HISS run on monoclinic HfO2 (space group P21/c), interstitial F, net spin 1 μB at charge 0 and 0 μB at charge -1, in a metastable form at charge -1 (remark: such values missed their lab check) finished: FWHM at 0 K of the luminescence from electron capture by a centre of charge 0 = 0.64 eV
HISS run on germanium-I, antimony-vacancy pair (Sb_{Ge}–V_{Ge}), net spin 2 μB at charge -1 and 1 μB at charge -2 (remark: the spin is unsure; such values missed their lab check) finished: FWHM at 0 K of the luminescence from electron capture by a centre of charge -1 = 0.08 eV, PL band width W(0 K) for hole capture by the -2 state = 0.09 eV